Computed values

[r2SCAN] Ho3Ir3Ga8 (Immm): plasma frequency = 2.92 eV, rms Fermi velocity = 3.63 ×10⁵ m/s, resistivity times mean free path = 23.1 ×10⁻¹⁶ Ω m², lowest plasma frequency = 2.20 eV, highest plasma frequency = 3.24 eV, resistivity times mean free path along best axis = 19.1 ×10⁻¹⁶ Ω m²
[r2SCAN] ScPdPt6 (P4/mmm): plasma frequency = 5.15 eV, rms Fermi velocity = 3.89 ×10⁵ m/s, resistivity times mean free path = 7.96 ×10⁻¹⁶ Ω m², lowest plasma frequency = 4.39 eV, highest plasma frequency = 5.49 eV, resistivity times mean free path along best axis = 7.28 ×10⁻¹⁶ Ω m²
[r2SCAN] UNi₂Al₃ (P6/mmm, no. 191): plasma frequency = 2.97 eV, rms Fermi velocity = 3.42 ×10⁵ m/s, resistivity times mean free path = 21.5 ×10⁻¹⁶ Ω m², lowest plasma frequency = 2.35 eV, highest plasma frequency = 3.93 eV, resistivity times mean free path along best axis = 13.2 ×10⁻¹⁶ Ω m²
[r2SCAN] Sc5CP2 (Pbam): plasma frequency = 2.19 eV, rms Fermi velocity = 2.36 ×10⁵ m/s, resistivity times mean free path = 26.1 ×10⁻¹⁶ Ω m², lowest plasma frequency = 1.56 eV, highest plasma frequency = 2.81 eV, resistivity times mean free path along best axis = 17.0 ×10⁻¹⁶ Ω m²
[r2SCAN] Pt₅AlSb (P4/mmm, no. 123): plasma frequency = 2.53 eV, rms Fermi velocity = 4.98 ×10⁵ m/s, resistivity times mean free path = 41.0 ×10⁻¹⁶ Ω m², lowest plasma frequency = 2.47 eV, highest plasma frequency = 2.56 eV, resistivity times mean free path along best axis = 37.7 ×10⁻¹⁶ Ω m²
[r2SCAN] Ca₂Zn₃Al (Cm, no. 8): plasma frequency = 4.23 eV, rms Fermi velocity = 6.31 ×10⁵ m/s, resistivity times mean free path = 18.8 ×10⁻¹⁶ Ω m², lowest plasma frequency = 3.23 eV, highest plasma frequency = 4.82 eV, resistivity times mean free path along best axis = 14.6 ×10⁻¹⁶ Ω m²
[r2SCAN] Y2GaSn (Amm2): plasma frequency = 3.40 eV, rms Fermi velocity = 4.14 ×10⁵ m/s, resistivity times mean free path = 18.7 ×10⁻¹⁶ Ω m², lowest plasma frequency = 1.97 eV, highest plasma frequency = 4.72 eV, resistivity times mean free path along best axis = 9.77 ×10⁻¹⁶ Ω m²
[r²SCAN+rVV10] Rb₃U₂PuS₆ (C2/m, no. 12): plasma frequency = 0.51 eV, rms Fermi velocity = 1.23 ×10⁵ m/s, resistivity times mean free path = 265 ×10⁻¹⁶ Ω m², lowest plasma frequency = 0.15 eV, highest plasma frequency = 0.76 eV, resistivity times mean free path along best axis = 127 ×10⁻¹⁶ Ω m²
[r2SCAN] ErMgPd (P-62m, no. 189): plasma frequency = 3.38 eV, rms Fermi velocity = 3.47 ×10⁵ m/s, resistivity times mean free path = 17.4 ×10⁻¹⁶ Ω m², lowest plasma frequency = 2.75 eV, highest plasma frequency = 4.38 eV, resistivity times mean free path along best axis = 10.2 ×10⁻¹⁶ Ω m²
[r2SCAN] Mg₅Ir₆Si (Immm, no. 71): plasma frequency = 6.03 eV, rms Fermi velocity = 7.26 ×10⁵ m/s, resistivity times mean free path = 10.9 ×10⁻¹⁶ Ω m², lowest plasma frequency = 5.84 eV, highest plasma frequency = 6.17 eV, resistivity times mean free path along best axis = 10.4 ×10⁻¹⁶ Ω m²
[r2SCAN] TiNbGe₂As₂ (P4mm, no. 99): plasma frequency = 3.33 eV, rms Fermi velocity = 4.97 ×10⁵ m/s, resistivity times mean free path = 23.5 ×10⁻¹⁶ Ω m², lowest plasma frequency = 1.90 eV, highest plasma frequency = 3.85 eV, resistivity times mean free path along best axis = 18.0 ×10⁻¹⁶ Ω m²
[r2SCAN] Zr₂NbGa₂ (P4/mbm, no. 127): plasma frequency = 2.74 eV, rms Fermi velocity = 2.75 ×10⁵ m/s, resistivity times mean free path = 19.3 ×10⁻¹⁶ Ω m², lowest plasma frequency = 2.71 eV, highest plasma frequency = 2.78 eV, resistivity times mean free path along best axis = 19.2 ×10⁻¹⁶ Ω m²
[r2SCAN] LaY2Rh2 (Cmcm): plasma frequency = 3.07 eV, rms Fermi velocity = 3.64 ×10⁵ m/s, resistivity times mean free path = 20.8 ×10⁻¹⁶ Ω m², lowest plasma frequency = 2.47 eV, highest plasma frequency = 3.62 eV, resistivity times mean free path along best axis = 15.8 ×10⁻¹⁶ Ω m²
[r2SCAN] Sr₂LaAg₂ (P4/mbm, no. 127): plasma frequency = 2.51 eV, rms Fermi velocity = 2.88 ×10⁵ m/s, resistivity times mean free path = 25.7 ×10⁻¹⁶ Ω m², lowest plasma frequency = 2.30 eV, highest plasma frequency = 2.88 eV, resistivity times mean free path along best axis = 21.8 ×10⁻¹⁶ Ω m²
[r2SCAN] Sc₂Ni₂Ge (C2/c, no. 15): plasma frequency = 2.73 eV, rms Fermi velocity = 2.73 ×10⁵ m/s, resistivity times mean free path = 19.6 ×10⁻¹⁶ Ω m², lowest plasma frequency = 2.29 eV, highest plasma frequency = 2.97 eV, resistivity times mean free path along best axis = 16.9 ×10⁻¹⁶ Ω m²
[r2SCAN] La3Rh2Au2Ge4 (Immm): plasma frequency = 3.27 eV, rms Fermi velocity = 4.02 ×10⁵ m/s, resistivity times mean free path = 19.7 ×10⁻¹⁶ Ω m², lowest plasma frequency = 2.83 eV, highest plasma frequency = 3.68 eV, resistivity times mean free path along best axis = 18.3 ×10⁻¹⁶ Ω m²
[r2SCAN] Sc₂Au₇Zn₁₂ (P-3, no. 147): plasma frequency = 4.32 eV, rms Fermi velocity = 5.87 ×10⁵ m/s, resistivity times mean free path = 16.7 ×10⁻¹⁶ Ω m², lowest plasma frequency = 4.00 eV, highest plasma frequency = 4.91 eV, resistivity times mean free path along best axis = 13.5 ×10⁻¹⁶ Ω m²
[r2SCAN] Sc₄Cu₃Zn (Pmmm, no. 47): plasma frequency = 4.77 eV, rms Fermi velocity = 4.81 ×10⁵ m/s, resistivity times mean free path = 10.8 ×10⁻¹⁶ Ω m², lowest plasma frequency = 4.63 eV, highest plasma frequency = 4.96 eV, resistivity times mean free path along best axis = 9.82 ×10⁻¹⁶ Ω m²
[r2SCAN] V5C2 (C2/c): plasma frequency = 2.11 eV, rms Fermi velocity = 2.24 ×10⁵ m/s, resistivity times mean free path = 26.1 ×10⁻¹⁶ Ω m², lowest plasma frequency = 1.64 eV, highest plasma frequency = 2.66 eV, resistivity times mean free path along best axis = 17.7 ×10⁻¹⁶ Ω m²
[r2SCAN] Sr₂AuSn (P2₁/m, no. 11): plasma frequency = 2.33 eV, rms Fermi velocity = 3.43 ×10⁵ m/s, resistivity times mean free path = 33.0 ×10⁻¹⁶ Ω m², lowest plasma frequency = 1.25 eV, highest plasma frequency = 3.28 eV, resistivity times mean free path along best axis = 17.7 ×10⁻¹⁶ Ω m²
[r2SCAN] Ce3NiSi3 (Imm2): plasma frequency = 1.39 eV, rms Fermi velocity = 1.24 ×10⁵ m/s, resistivity times mean free path = 38.2 ×10⁻¹⁶ Ω m², lowest plasma frequency = 0.78 eV, highest plasma frequency = 1.69 eV, resistivity times mean free path along best axis = 25.2 ×10⁻¹⁶ Ω m²
[r2SCAN] VWB2 (Pmc21): plasma frequency = 5.32 eV, rms Fermi velocity = 4.81 ×10⁵ m/s, resistivity times mean free path = 9.44 ×10⁻¹⁶ Ω m², lowest plasma frequency = 4.82 eV, highest plasma frequency = 6.05 eV, resistivity times mean free path along best axis = 7.70 ×10⁻¹⁶ Ω m²
[r2SCAN] Sc₃Ir₆Si₅ (Pmmn, no. 59): plasma frequency = 2.14 eV, rms Fermi velocity = 2.67 ×10⁵ m/s, resistivity times mean free path = 31.5 ×10⁻¹⁶ Ω m², lowest plasma frequency = 1.61 eV, highest plasma frequency = 2.89 eV, resistivity times mean free path along best axis = 19.0 ×10⁻¹⁶ Ω m²
[r²SCAN+rVV10] PuSe₂Cl₄ (P-1, no. 2): plasma frequency = 2.11 eV, rms Fermi velocity = 2.15 ×10⁵ m/s, resistivity times mean free path = 47.2 ×10⁻¹⁶ Ω m², lowest plasma frequency = 0.24 eV, highest plasma frequency = 3.62 eV, resistivity times mean free path along best axis = 17.0 ×10⁻¹⁶ Ω m²